We ran MACE-MPA-0+D3(BJ) (machine-learned potential) on a neutral gallium-on-aluminum antisite (Ga(Al)) in Cu2AlGaO4 [P-3m1] (32-atom cell, chemical potentials of the pure elements) and found that its defect formation enthalpy ΔHf is 3.07 eV.

We ran PBE+rVV10L on a neutral germanium-on-silicon antisite (Ge(Si)) (site 2 of 2) in Ge3Si3N8 [C2] (28-atom cell, chemical potentials of the pure elements) (remark: doubtful: it includes the strain energy of another functional's geometry) and found that its defect formation enthalpy ΔHf is 2.60 eV.

When a neutral Zn vacancy (site 3 of 3) in MgZn3O4 [Pm] (32-atom cell, from the pure elements) is calculated with PBE, the defect formation enthalpy ΔHf is 5.56 eV.

We ran r2SCAN on a neutral O interstitial in Hf2Zr3MoN6 [Pm] (24-atom cell, from the pure elements) (remark: doubtful: it includes the strain energy of another functional's geometry) and found that its defect formation enthalpy ΔHf is -0.76 eV.

When a neutral vacant aluminum site (Va(Al)) in aluminum antimonide (AlSb) [P3m1] (biaxially strained by +1% in the (0001) plane, supercell of 36 atoms, aluminum-rich) is calculated with PET-OMat-S (machine-learned potential), the defect formation enthalpy ΔHf is 2.56 eV.

We ran PBE+D3(BJ) on a neutral tin-on-selenium antisite (Sn(Se)) (next to 3 Ta) in TaSnSe4 [P-3m1] (24-atom cell, chemical potentials of the pure elements) and found that its defect formation enthalpy ΔHf is 2.01 eV.

When a neutral chlorine-on-nitrogen antisite (Cl(N)) in La2NCl3 [Ibam] (24-atom cell, chemical potentials of the pure elements) is calculated with MACE-MPA-0 (machine-learned potential), the defect formation enthalpy ΔHf is 0.93 eV.

We ran SevenNet-0 (machine-learned potential) on a neutral vacant nitrogen site (Va(N)) (next to 2 Mo and 4 W) in WMoN2 [Pmc2_1] (32-atom cell, chemical potentials of the pure elements) and found that its defect formation enthalpy ΔHf is 1.73 eV.